First-principles data

| compound | symmetry | system | functional | remark | average DOS within approximately ±0.2 eV of the Fermi level [states/eV per atom] |
|---|---|---|---|---|---|
| CsF<sub>2</sub> | - | (001) surface slab, around 11 angstroms thick, outermost fluorine swapped out for bromine | LDA | doubtful: the average over energy may be far from the value at the Fermi level itself, and can even change the other way | 1.265 |
| Pd<sub>4</sub>InSb<sub>3</sub>(100) slab | Imm2 | slab thickness = 8.1 Å | LDA | - | 0.591 |